Calculated properties

Within r2SCAN+D3(BJ), RbCdCl2Br (space group P4/mmm) (-1% uniaxial strain along [001]) is found to have a calculated energy band gap of 2.06 eV.